At the LAK on r2SCAN geometries level, a Ga atom (bonded to 5 O; to 4 O without the defect; 3.74 Å from the defect) at interstitial H (charge -1; as H on metal; nearest metals Ga at 1.5 Å, Ga at 2.4 Å, Ga at 3.1 Å, Ga at 3.2 Å and Ga at 3.3 Å) in a-Ga₂O₃ (remark: such values missed their lab check; a learned potential made the glass; usually not the lowest form at this charge) shows a ⁷¹Ga C_Q of 18.6 MHz.

At the LAK on r2SCAN geometries level, a Ga atom (bonded to 4 O at 1.86 to 1.87 Å) in amorphous InGaZnO_x (In/Ga/Zn molar ratio 1/4/1) (pristine structure from quench run 4) (remark: such values missed their lab check; a learned potential made the glass) shows a ⁷¹Ga C_Q of 11.2 MHz.

According to LAK on r2SCAN geometries, a Ga atom (neighbours O at 1.87, 1.88, 1.91 and 1.98 Å; H at 1.80 Å; nearest metal In at 3.05 Å; 1.8 Å from the defect) at interstitial H (charge -1; as H on metal; nearest metals Ga at 1.8 Å, In at 2.1 Å, In at 2.4 Å, In at 3.3 Å and Ga at 3.5 Å) in amorphous In-Ga oxide (In:Ga = 1:2) (remark: such values missed their lab check; a learned potential made the glass; usually not the lowest form at this charge; includes a lasting rearrangement of the glass) has a ⁷¹Ga C_Q of -15.7 MHz and a ηQ of 0.70.

At the HSE06 on r2SCAN geometries level, a Ga atom (bonded to 4 O; 2.63 Å from the defect) at interstitial H (charge +1; as a hydroxyl; nearest metals Ga at 2.6 Å, In at 2.7 Å, In at 2.7 Å, Zn at 3.2 Å and Ga at 3.2 Å) in amorphous In-Ga-Zn oxide (In:Ga:Zn = 2:3:1) (remark: such values missed their lab check; a learned potential made the glass; includes a lasting rearrangement of the glass) shows a ⁷¹Ga C_Q of 16.3 MHz.

According to LAK on r2SCAN geometries, a Ga atom (bonded to 4 O at 1.82 to 1.89 Å) (the higher in coupling of 2 such) in amorphous Ga-Zn oxide (Ga:Zn = 1:1) (defect-free, quenched sample 6) (remark: such values missed their lab check; a learned potential made the glass) has a ⁷¹Ga C_Q of 15.7 MHz.

According to LAK on r2SCAN geometries, a Ga atom (bonded to 4 O; to 5 O without the defect; 2.31 Å from the defect) at an O vacancy holding one H (charge +1; as H on metal; the missing O was bonded to 3 Ga; nearest metals Ga at 1.7 Å, Ga at 2.0 Å, Ga at 2.3 Å, Ga at 3.3 Å and In at 3.5 Å) in amorphous indium gallium oxide with an atomic In:Ga ratio of 1:1 (remark: such values missed their lab check; a learned potential made the glass) has a ⁷¹Ga C_Q of -14.3 MHz.

According to HSE06 on r2SCAN geometries, a Ga atom (bonded to 4 O; 3.36 Å from the defect) at interstitial H (charge +1; as a hydroxyl; nearest metals Ga at 2.4 Å, Ga at 2.5 Å, Ga at 2.9 Å, Ga at 3.1 Å and Zn at 3.3 Å) in amorphous gallium zinc oxide with an atomic Ga:Zn ratio of 5:1 (remark: such values missed their lab check; a learned potential made the glass; the sign means little, as η is near 1) has a ⁷¹Ga C_Q of 19.3 MHz.

At the LAK on r2SCAN geometries level, a Ga atom (bonded to 4 O; 3.52 Å from the defect) at an O vacancy with two H 3.9 and 4.1 Å away (charge 0; as two H on metals; the missing O was bonded to 3 Ga; the metals nearest to the vacant site are Ga at 2.1 Å, Ga at 2.1 Å, Ga at 2.8 Å, Ga at 2.9 Å and Ga at 2.9 Å) in amorphous indium gallium oxide with an atomic In:Ga ratio of 1:5 (remark: such values missed their lab check; a learned potential made the glass; includes a lasting rearrangement of the glass) shows a ⁷¹Ga C_Q of 17.9 MHz.

At the HSE06 on r2SCAN geometries level, a Ga atom (bonded to 4 O; 3.65 Å from the defect) at an O vacancy (charge +2; the missing O was bonded to 2 Ga and 1 Zn; nearest metals Ga at 1.9 Å, Zn at 2.3 Å, Ga at 2.6 Å, Zn at 3.2 Å and Zn at 3.2 Å) in amorphous InGaZnO_x (In/Ga/Zn molar ratio 1/2/1) (remark: such values missed their lab check; a learned potential made the glass) shows a ⁷¹Ga C_Q of 36.1 MHz.

At the r2SCAN with semicore states level, a Ga atom (bonded to 4 O at 1.82 to 1.89 Å) (the lower in coupling of 2 such) in amorphous In-Ga oxide (In:Ga = 3:1) (defect-free, quenched sample 6) (remark: such values missed their lab check; a learned potential made the glass) shows a ⁷¹Ga C_Q of 14.3 MHz.

At the r²SCAN level, a Ga atom (bonded to 4 O; 3.96 Å from the defect) at interstitial H (charge +1; as a hydroxyl; nearest metals Zn at 2.3 Å, Ga at 2.3 Å, Zn at 2.8 Å, Ga at 2.9 Å and Ga at 3.0 Å) in amorphous In-Ga-Zn oxide (In:Ga:Zn = 1:3:2) (remark: such values missed their lab check; a learned potential made the glass; includes a lasting rearrangement of the glass) shows a ⁷¹Ga C_Q of 11.9 MHz and a ηQ of 0.67.

At the LAK on r2SCAN geometries level, a Ga atom (bonded to 4 O at 1.81 to 1.89 Å) in amorphous In-Ga-Zn oxide (In:Ga:Zn = 3:2:1) (defect-free, quenched sample 7) (remark: such values missed their lab check; a learned potential made the glass) shows a ⁷¹Ga C_Q of -18.8 MHz.

At the LAK on r2SCAN geometries level, a Ga atom (bonded to 4 O; 1.92 Å from the defect) at an O vacancy (charge +2; the missing O was bonded to 1 Ga and 2 Zn; nearest metals Ga at 1.9 Å, Zn at 2.6 Å, Zn at 3.0 Å, Ga at 3.0 Å and Zn at 3.6 Å) in amorphous gallium zinc oxide with an atomic Ga:Zn ratio of 1:2 (remark: such values missed their lab check; a learned potential made the glass) shows a ⁷¹Ga C_Q of 25.1 MHz.

At the LAK on r2SCAN geometries level, a Ga atom (bonded to 4 O; to 5 O without the defect; 2.14 Å from the defect) at an O vacancy (charge +2; the missing O was bonded to 1 In and 2 Ga; nearest metals Ga at 2.1 Å, Ga at 2.2 Å, In at 2.3 Å, Ga at 3.2 Å and In at 3.5 Å) in amorphous In-Ga oxide (In:Ga = 2:1) (remark: such values missed their lab check; a learned potential made the glass; the sign means little, as η is near 1) shows a ⁷¹Ga C_Q of -19.9 MHz.

At the r2SCAN with semicore states level, a Ga atom (bonded to 4 O at 1.81 to 1.90 Å) (the lower in coupling of 2 such) in amorphous gallium zinc oxide with an atomic Ga:Zn ratio of 2:1 (pristine structure from quench run 4) (remark: such values missed their lab check; a learned potential made the glass) shows a ⁷¹Ga C_Q of -16.8 MHz.

At the HSE06 on r2SCAN geometries level, a Ga atom (with a share of the trapped electrons; neighbours O at 1.87, 1.95 and 1.96 Å; nearest metal In at 2.66 Å; 1.62 Å from the defect) at an O vacancy with one H 2.3 Å away (charge -1; as H on metal; the missing O was bonded to 1 In, 1 Ga and 1 Zn; the metals nearest to the vacant site are Ga at 1.6 Å, In at 1.8 Å, Zn at 2.6 Å, Zn at 2.9 Å and Ga at 3.4 Å) in amorphous InGaZnO_x (In/Ga/Zn molar ratio 2/1/1) (remark: such values missed their lab check; a learned potential made the glass; metals trap two of the electrons, and in HSE06 such forms are almost never as stable as charge +1) shows a ⁷¹Ga C_Q of -25.5 MHz and a ηQ of 0.75.

According to r²SCAN, a Ga atom (bonded to 4 O; to 5 O without the defect; 3.87 Å from the defect) at interstitial H (charge +1; as a hydroxyl; nearest metals Zn at 2.5 Å, In at 2.7 Å, Zn at 2.7 Å, In at 2.8 Å and In at 3.5 Å) in amorphous InGaZnO_x (In/Ga/Zn molar ratio 2/1/2) (remark: such values missed their lab check; a learned potential made the glass; includes a lasting rearrangement of the glass; the sign means little, as η is near 1) has a ⁷¹Ga C_Q of -20.0 MHz and a ηQ of 0.97.

At the r²SCAN level, a Ga atom (bonded to 5 O; 3.65 Å from the defect) at interstitial H (charge -1; as H on metal; nearest metals In at 1.7 Å, In at 2.0 Å, In at 3.1 Å, In at 3.5 Å and Ga at 3.7 Å) in amorphous In-Ga-Zn oxide (In:Ga:Zn = 10:1:1) (remark: such values missed their lab check; a learned potential made the glass; usually not the lowest form at this charge) shows a ⁷¹Ga C_Q of 20.6 MHz and a ηQ of 0.66.

At the LAK on r2SCAN geometries level, a Ga atom (bonded to 5 O; 3.08 Å from the defect) at an O vacancy with one H 3.0 Å away (charge -1; as H on metal; the missing O was bonded to 2 In and 1 Zn; the metals nearest to the vacant site are In at 1.4 Å, In at 2.4 Å, Zn at 2.6 Å, Ga at 3.1 Å and In at 3.7 Å) in low-density amorphous structure of InGaZnO₄ at 4.75 grams per cubic centimetre (remark: such values missed their lab check; a learned potential made the glass; metals trap two of the electrons, and in HSE06 such forms are almost never as stable as charge +1) shows a ⁷¹Ga C_Q of -17.0 MHz.

According to HSE06 on r2SCAN geometries, a Ga atom (bonded to 4 O; 3.00 Å from the defect) at an O vacancy (charge +2; the missing O was bonded to 1 Ga and 2 Zn; nearest metals Zn at 2.3 Å, Zn at 2.4 Å, Ga at 2.5 Å, Zn at 2.9 Å and Ga at 3.0 Å) in amorphous InGaZnO_x (In/Ga/Zn molar ratio 1/3/6) (remark: such values missed their lab check; a learned potential made the glass) has a ⁷¹Ga C_Q of -15.5 MHz.

According to LAK on r2SCAN geometries, a Ga atom (bonded to 4 O; to 5 O without the defect; 2.28 Å from the defect) at an O vacancy (charge +2; the missing O was bonded to 1 In, 2 Ga and 1 Zn; nearest metals Zn at 2.2 Å, Ga at 2.3 Å, Ga at 2.4 Å, In at 2.5 Å and Zn at 3.4 Å) in amorphous In-Ga-Zn oxide (In:Ga:Zn = 3:1:2) (remark: such values missed their lab check; a learned potential made the glass) has a ⁷¹Ga C_Q of 14.2 MHz.